| Formula | Case | Method | Remark | Spacing between cation layers 1 and 2 (counted from the surface, mean of both faces) [Å] | Spacing between cation layers 2 and 3 (counted from the surface, mean of both faces) [Å] | Spacing between cation layers 3 and 4 (counted from the surface, mean of both faces) [Å] | Spacing between cation layers 4 and 5 (counted from the surface, mean of both faces) [Å] |
|---|---|---|---|---|---|---|---|
| free-standing (110) slab of monoclinic (P21/c) ZrO₂ with 8 cation layers | under +3% biaxial strain, clean surfaces | r²SCAN+rVV10 | not checked against measurements | 1.171 | 2.300 | 1.351 | 2.199 |
| free-standing (111) slab of monoclinic (P21/c) HfO₂ with 8 cation layers | 4 H₂O adsorbed on each surface per 49 Å² cell | r²SCAN+rVV10 | not checked against measurements | 2.816 | 2.815 | 2.812 | 2.812 |